Formula, Case, Theory, Remark, ΔBE(Hf 4f7/2) vs. the substrate peak [eV]
"hydroxylated monoclinic HfO2(-111), with 2.3 terminal OH and 2.3 bridging OH per nm²", "Hf atom (in C2H6HfO2; bonded to 2 O, and to 3 O of the surface) of the adsorbed product of the step O-H* + O-Hf(OMe)3* → (O)2Hf(OMe)2* + MeOH (earlier: Hf(OMe)4 monomer binds at O-H and loses OMe as MeOH), coverage 0.76 per nm²", PBEsol ΔSCF on r²SCAN+rVV10 geometries, "its lab check passed, but had no case like this; the product may have lower forms; less sure for a transition metal in a compound", -0.22